Calculated properties

Within PBEsol+DMFT, Ni3AgAu2In6 (R-3, rhombohedral) (biaxially strained by +1.5% in the (0001) plane) is found to have a long-time d-shell moment in the paramagnet (maximum over sites) of 0.043 Bohr magnetons, a maximum instantaneous local moment of a d shell of 0.959 Bohr magnetons and a quasiparticle mass renormalization of 1.125.
Ti3Si4 (I4/mmm) (on the lattice of W3Si4) was studied in PBEsol+DMFT, where its long-time d-shell moment in the paramagnet (maximum over sites) equals 0.203 Bohr magnetons, its maximum instantaneous local moment of a d shell equals 1.652 Bohr magnetons and its quasiparticle mass renormalization equals 1.158.
Within PBEsol+DMFT, La2Ni2GeP (P-6m2, hexagonal) is found to have a long-time d-shell moment in the paramagnet (maximum over sites) of 0.074 Bohr magnetons, a maximum instantaneous local moment of a d shell of 1.007 Bohr magnetons and a quasiparticle mass renormalization of 1.204.
Within PBEsol+DMFT, Ag4Pd4Ge (I4/mmm, tetragonal) is found to have a long-time d-shell moment in the paramagnet (maximum over sites) of 0.017 Bohr magnetons, a maximum instantaneous local moment of a d shell of 0.629 Bohr magnetons and a quasiparticle mass renormalization of 1.024.